Formula & Space group & Method & Result \\
\hline
orthorhombic titanium vanadium tungsten nitride (TiV$_2$W$_3$N$_6$) & Imm2, orthorhombic & DFT-r2SCAN & average distance d$_{avg}$ from Ti to the 6 nearest atoms 2.149 Å \\
triclinic TiVP$_4$O$_{14}$ & P1, triclinic & DFT-PBE & average distance d$_{avg}$ from Ti to the 6 nearest atoms 1.958 Å \\
monoclinic hafnium titanium vanadium oxide (HfTi$_2$VO$_8$) & P2/m, monoclinic & DFT-PBEsol & average distance d$_{avg}$ from Ti to the 6 nearest atoms 1.965 Å \\
Te4TiGeO12 & P-1 & DFT-PBEsol & average distance d$_{avg}$ from Ti to the 6 nearest atoms 1.953 Å \\
orthorhombic HfTiGe$_2$O$_8$ & Immm, orthorhombic & DFT-PBEsol & average distance d$_{avg}$ from Ti to the 6 nearest atoms 1.964 Å \\
monoclinic Y$_4$Hf$_2$TiSnO$_{14}$ & C2/m, monoclinic & DFT-r2SCAN & average distance d$_{avg}$ from Ti to the 6 nearest atoms 1.966 Å; average distance d$_{avg}$ from Hf to the 6 nearest atoms 2.057 Å \\
HfZr2Ti2N5 & Immm & DFT-PBEsol & average distance d$_{avg}$ from Ti to the 6 nearest atoms 2.191 Å \\
orthorhombic titanium vanadium niobium oxide (TiVNb$_2$O$_8$) & Immm, orthorhombic & DFT-PBEsol & average distance d$_{avg}$ from Ti to the 6 nearest atoms 1.973 Å \\
NaLaZrTiO6 & P2/m & DFT-PBE & average distance d$_{avg}$ from Ti to the 6 nearest atoms 1.985 Å; average distance d$_{avg}$ from Zr to the 6 nearest atoms 2.078 Å \\
orthorhombic hafnium titanium zirconium oxide (HfTiZr$_2$O$_8$) & C222, orthorhombic & DFT-PBEsol & average distance d$_{avg}$ from Ti to the 6 nearest atoms 1.976 Å \\
monoclinic titanium zirconium oxide (TiZrO$_4$) & P2$_1$/c, monoclinic & DFT-PBE & average distance d$_{avg}$ from Ti to the 6 nearest atoms 1.989 Å \\
monoclinic hafnium titanium tin oxide (Hf$_2$TiSnO$_8$) & P2, monoclinic & DFT-PBE & average distance d$_{avg}$ from Ti to the 6 nearest atoms 2.000 Å; average distance d$_{avg}$ from Sn to the 6 nearest atoms 2.084 Å \\